Ti$_{5}$Mo in P-1, triclinic | r²SCAN+SOC | density of states within about 0.4 eV of the Fermi energy: 1.186 states/eV per atom
Al$_{3}$In$_{2}$P$_{3}$Sb$_{2}$ in Imm2, orthorhombic | PBEsol+D3(BJ) (remark: doubtful: it includes the strain energy of another functional's geometry) | formation energy: -0.19 eV/atom
InAl$_{2}$Ga$_{3}$Te$_{3}$Se$_{3}$ in Cm, monoclinic | optB88-vdW (remark: doubtful: it includes the strain energy of another functional's geometry) | formation energy: -0.53 eV/atom
Ti$_{5}$Nb$_{2}$Au in I4/mmm, tetragonal | r2SCAN | density of states within about 0.4 eV of the Fermi energy: 1.411 states/eV per atom
Zr$_{2}$Ni$_{4}$InGa (11-20) in P-3m1, trigonal, thickness t = 10.4 Å | SOGGA (remark: doubtful: it includes the strain energy of another functional's geometry) | surface formation energy: 2.05 J/m²
Ba$_{2}$WO$_{5}$ in Pnma, orthorhombic, substitutional selenium impurity at the oxygen site (SeO) (site 3 of 4), 1 out of 20 | r²SCAN+D3(BJ)-ATM | substitution energy: 4.06 eV
Ti$_{2}$Nb$_{2}$In, thin (010)-oriented layer, film thickness ~11 Å, plane indexed on the ordered lattice, Al replacing the outermost In atoms | r2SCAN (remark: doubtful) | total magnetic moment per atom: 0.08 μB per atom
WTe$_{2}$ (tungsten ditelluride) in P-6m2, hexagonal, freestanding sheet, 3-layer | LDA+SOC (remark: doubtful) | ionization potential (IP): 4.72 eV
Ba$_{2}$CaMoO$_{6}$ (010) in C2/m, monoclinic, thickness t = 5.9 Å | HSE12s+SOC (remark: doubtful: it includes the strain energy of another functional's geometry) | surface formation energy: 0.91 J/m²
Sc$_{4}$InGaN$_{2}$ in P-6m2, hexagonal | PBEsol | density of states within about 0.4 eV of the Fermi energy: 0.529 states/eV per atom
In$_{3}$Al$_{2}$P$_{4}$Sb in Cm, monoclinic, neutral aluminum vacancy (VAl) (next to 1 P and 3 Sb), 30-atom cell, μ$_{i}$ = μ$_{i}$(pure element) | WC (remark: doubtful: it includes the strain energy of another functional's geometry) | formation enthalpy: 2.32 eV
PuCo$_{2}$Si$_{2}$ in Fmmm, orthorhombic, neutral antisite cobalt on the plutonium sublattice (CoPu), 30-atom cell, μ$_{i}$ = μ$_{i}$(pure element) | r2SCAN (remark: doubtful: it includes the strain energy of another functional's geometry) | formation enthalpy: 3.41 eV